{"compound": "orthorhombic FrPbBi intermetallic", "space_group": "Imm2", "method": "hybrid DFT (HSE06)", "heat of formation [eV atom⁻¹]": -0.3}
{"compound": "monoclinic Bi3SbSTe5", "space_group": "Cm", "system": "V_{Te}^{0} (site 3 of 5), 30-atom cell, from the pure elements", "method": "DFT (LDA)", "formation energy [eV]": 1.6}
{"compound": "tetragonal MgSc2Sn intermetallic", "space_group": "P4/mmm", "system": "Sb_{Sn}, 1 in 8", "method": "DFT (r2SCAN)", "a-axis lattice constant [Å]": 4.533, "unit-cell parameter c [Å]": 4.318, "mean dopant–neighbour distance over the 12 closest atoms [Å]": 3.168, "relative change in mean atomic volume [%]": -0.088}
{"compound": "monoclinic NbTe2", "space_group": "C2/m", "system": "Cd_{Nb} (site 2 of 2), 1 in 9", "method": "DFT (r2SCAN)", "a-axis lattice constant [Å]": 14.99, "b-axis lattice constant [Å]": 3.767, "unit-cell parameter c [Å]": 9.460, "mean dopant–neighbour distance over the 6 closest atoms [Å]": 2.929, "relative change in mean atomic volume [%]": 1.174}
{"compound": "orthorhombic Ir3Ru2NiBa3Sb6", "space_group": "F222", "method": "BEEF-vdW", "average DOS within approximately ±0.4 eV of the Fermi level [states/eV per atom]": 0.621}
{"compound": "tetragonal Ca2ZnGa7 intermetallic", "space_group": "P-4m2", "system": "C_{i}^{0}, 30-atom cell", "method": "DFT (r2SCAN)", "largest displacement of a host atom [Å]": 0.402}
{"compound": "Cr2GaC MAX phase", "space_group": "P63/mmc", "system": "O substituting for C, 1 in 8", "method": "DFT (r2SCAN)", "average DOS within approximately ±0.4 eV of the Fermi level [states/eV per atom]": 0.589, "spin polarization ratio near the Fermi energy [%]": 28.86, "total magnetic moment per cell [μ_B]": 28.07, "maximum local spin moment [μ_B]": 2.274}
{"compound": "rhombohedral hafnium zirconium sulfide HfZr2S6", "space_group": "R-3", "method": "rVV10", "volume per atom [Å^3/atom]": 23}
{"compound": "cubic magnesium chromium telluride MgCr2Te4", "space_group": "Fd-3m", "system": "Mg_{Cr}^{0}, 28-atom cell, from the pure elements", "method": "DFT (r2SCAN)", "formation energy [eV]": -0.3}
{"compound": "hexagonal niobium palladium germanide NbPdGe", "space_group": "P-62m", "system": "Nb_{Ge}^{0} (next to 3 Nb and 6 Pd), 27-atom cell", "method": "DFT (r2SCAN)", "average outward displacement of the defect's nearest neighbors [Å]": 0.032, "largest displacement of a host atom [Å]": 0.116}
{"compound": "Ti2Bi", "space_group": "I4/mmm", "method": "DFT (LDA)", "average DOS within approximately ±0.4 eV of the Fermi level [states/eV per atom]": 1.300}
{"compound": "tetragonal cesium magnesium zinc arsenide CsMg2Zn2As3", "space_group": "P-4m2", "system": "K_{Cs}, 1 in 4", "method": "SOGGA11", "ΔE_sub [eV]": 0.0}
{"compound": "rhombohedral SrRhZnIn intermetallic", "space_group": "R3m", "system": "(11-20) surface, 8.8 Å film", "method": "DFT-PBEsol", "surface energy σ [J/m^2]": 0.9}
{"compound": "AgAl3As2Se2", "space_group": "P-4m2", "system": "Sn substituting for As, 1 in 8", "method": "hybrid DFT (HSE06)", "theoretical max. energy gap near EF [eV]": 0.712, "theoretical HOMO-LUMO gap [eV]": 0.000, "maximum local spin moment [μ_B]": 0.270}
{"compound": "Ba2Y2O5", "space_group": "C2/m", "method": "HSE12", "theoretical minimum direct band gap [eV]": 5.022}
{"compound": "TaPd", "space_group": "P4/nmm", "system": "Mn substituting for Pd, 1 in 16", "method": "hybrid DFT (HSE06)", "average DOS within approximately ±0.4 eV of the Fermi level [states/eV per atom]": 0.399}
{"compound": "orthorhombic TiTaPt2Al4 intermetallic", "space_group": "Pmm2", "system": "V_{Ti}^{0}, 32-atom cell", "method": "hybrid DFT (HSE06)", "average DOS within approximately ±0.4 eV of the Fermi level [states/eV per atom]": 0.454}
{"compound": "iron arsenide FeAs", "system": "film, in (001) orientation,, about 9 Å thick", "method": "hybrid DFT (HSE06)", "remark": "not the ground state", "theoretical band gap [eV]": 0.0}
{"compound": "monoclinic EuRbAsS3", "space_group": "P21/c", "method": "MS-PBEl", "maximum local spin moment [μ_B]": 6.607}
{"compound": "La2AuAl7", "space_group": "C222", "method": "v2-sregTM", "average DOS within approximately ±0.4 eV of the Fermi level [states/eV per atom]": 0.349}
{"compound": "monoclinic lithium nickel copper oxide Li2NiCuO4", "space_group": "P2/m", "method": "DFT (r2SCAN)", "a-axis lattice constant [Å]": 4.981, "b-axis lattice constant [Å]": 2.760, "unit-cell parameter c [Å]": 5.047}
{"compound": "Zr3GeN2", "space_group": "P63/mmc", "system": "Hf substituting for Zr (3-fold site), 1 in 18", "method": "DFT (r2SCAN)", "a-axis lattice constant [Å]": 3.233, "unit-cell parameter c [Å]": 19.18, "mean dopant–neighbour distance over the 3 closest atoms [Å]": 2.243, "relative change in mean atomic volume [%]": -0.240}
{"compound": "tetragonal NbZn2Ga intermetallic", "space_group": "P4/mmm", "method": "hybrid DFT (HSE06)", "average DOS within approximately ±0.4 eV of the Fermi level [states/eV per atom]": 0.178}
{"compound": "monoclinic Cs3BAs2", "space_group": "C2/c", "method": "PET-OMat-S (machine-learned potential)", "volume per atom [Å^3/atom]": 41}
{"compound": "tetragonal MoPd4 intermetallic", "space_group": "I4/m", "system": "Mo_{Pd}^{0}, 30-atom cell", "method": "DFT-PBEsol", "average DOS within approximately ±0.4 eV of the Fermi level [states/eV per atom]": 0.815}
{"compound": "cubic chromium manganese silicide CrMn2Si", "space_group": "Fm-3m", "system": "Co_{Mn}, 1 in 16", "method": "DFT (LDA)", "remark": "doubtful: it includes the strain energy of another functional's geometry", "ΔE_sub [eV]": -0.2}
{"compound": "Ru4RhPt3", "space_group": "P4mm", "system": "(110) surface, 9.5 Å film", "method": "DFT (r2SCAN)", "mean distance to the closest neighbouring atom [Å]": 2.597, "slab thickness between the outermost nuclei [Å]": 7.720, "minimum atomic pair distance r_min [Å]": 2.495}
{"compound": "trigonal barium manganese platinum oxide BaMnPtO6", "space_group": "P312", "system": "(11-20) surface, 10.2 Å film", "method": "HISS", "theoretical band gap [eV]": 1.7}
{"compound": "hexagonal Ag3ZnIn3 intermetallic", "space_group": "P63/mmc", "system": "(0001) surface, 6.7 Å film", "method": "HISS", "average DOS within approximately ±0.2 eV of the Fermi level [states/eV per atom]": 0.494}
{"compound": "tetragonal yttrium iron carbide YFeC", "space_group": "P42/mmc", "method": "hybrid DFT (HSE06)", "average DOS within approximately ±0.4 eV of the Fermi level [states/eV per atom]": 0.319, "spin polarization ratio near the Fermi energy [%]": -11.26, "maximum local spin moment [μ_B]": 2.522}
{"compound": "orthorhombic NiCu5 intermetallic", "space_group": "Amm2", "system": "(0 1 0) surface, 7.5 Å film", "method": "DFT (LDA)", "theoretical band gap [eV]": 0.0}
{"compound": "B19 PdTi", "space_group": "Pmma", "method": "TASK", "average DOS within approximately ±0.2 eV of the Fermi level [states/eV per atom]": 0.910, "⟨vF⟩ [10⁵ m/s]": 3.553}